SnSSe in I212121 by DFT (PBE) => heat of formation -0.31 eV per atom